Within PET-OMAD-S (machine-learned potential), KNaTl2Cl8 (I-4) is found to have a formation energy from the elements of -1.1 eV/atom.
Within hybrid DFT (HSE06), AgGa₄Al₃ (C2/m) (remark: doubtful: it includes the strain energy of another functional's geometry) is found to have a formation energy from the elements of 0.1 eV/atom.
SrCaCo4GaB3 (C2) was studied in DFT (r2SCAN), where its formation energy from the elements equals -0.2 eV/atom.
Within hybrid DFT (HSE06), YNi2Ga (R-3m) (remark: doubtful: it includes the strain energy of another functional's geometry) is found to have a formation energy from the elements of -0.6 eV/atom.
Within r2SCAN+D3(BJ), BaCaRuAlO6 (F-43m) (remark: not the ground state) is found to have a formation energy from the elements of -2.6 eV/atom.
Within DFT (LDA), BiCoO₃ (bismuth cobaltite) (Pnma) (remark: doubtful: it includes the strain energy of another functional's geometry) is found to have a formation energy from the elements of -1.4 eV/atom.
Within DFT-PBEsol, Y₂Nb₃C₄ (C2/m) is found to have a formation energy from the elements of -0.6 eV/atom.
Mg₆Pd₂Cu (P3̄m1) was studied in r2SCAN+SOC (remark: doubtful: it includes the strain energy of another functional's geometry), where its formation energy from the elements equals -0.3 eV/atom.
rock-salt ThN (Fm-3m) was studied in PET-OMat-S (machine-learned potential), where its formation energy from the elements equals -1.6 eV/atom. As measured, ThN (Fm-3m) has a formation enthalpy of -90.6 kcal/mol, or -1.96 eV/atom (298 K, derived using literature Th3N4 formation enthalpy and assumed heat capacity change, N2 equilibrium pressure).
Within DFT-PBEsol, Hf₂TaTiO₈ (C222) is found to have a formation energy from the elements of -3.3 eV/atom.
Within r2SCAN+rVV10+SOC, Ru₂PtGa₃ (P4/mmm) is found to have a formation energy from the elements of -0.5 eV/atom.
VMo₂ (Cmcm) was studied in DFT (r2SCAN), where its formation energy from the elements equals -0.1 eV/atom.
CaLaRh₂Sn₄ (P1̄) was studied in DFT-PBEsol, where its formation energy from the elements equals -0.8 eV/atom.
Within DFT (LDA), W₅Mo₂C₇ (P6̄m2) is found to have a formation energy from the elements of -0.3 eV/atom.
Within DFT (r2SCAN), U₄Ir₄GaSn (P4/m) (remark: doubtful: it includes the strain energy of another functional's geometry) is found to have a formation energy from the elements of -0.6 eV/atom.
Within BLYP, Cd₃S₂Se (C2/c) (remark: doubtful: it includes the strain energy of another functional's geometry) is found to have a formation energy from the elements of -0.5 eV/atom.
Within hybrid DFT (HSE06), Mg2ZnSi (Amm2) (remark: doubtful: it includes the strain energy of another functional's geometry) is found to have a formation energy from the elements of 0.0 eV/atom.
Within hybrid DFT (HSE06), Ba₄AuPSeS (Pm) is found to have a formation energy from the elements of -1.6 eV/atom.
Within PET-OMat-S (machine-learned potential), Cd₃HgSe₄ (Amm2) is found to have a formation energy from the elements of -0.5 eV/atom.
Within DFT (r2SCAN), CsKNaI₃ (C2/m) is found to have a formation energy from the elements of -1.7 eV/atom.
Within vdW-DF3-opt2, MgPt2Al (I4/mmm) (remark: doubtful: it includes the strain energy of another functional's geometry) is found to have a formation energy from the elements of -0.9 eV/atom.
Within DFT (r2SCAN), MnRh₆Cd₃In₂ (Cmmm) is found to have a formation energy from the elements of -0.3 eV/atom.
SrB₂C₂ (I4/mcm) was studied in DFT-PBEsol, where its formation energy from the elements equals -0.3 eV/atom.
Within rev-vdW-DF2, NbSn₂PtSe₈ (P2/m) is found to have a formation energy from the elements of -0.4 eV/atom.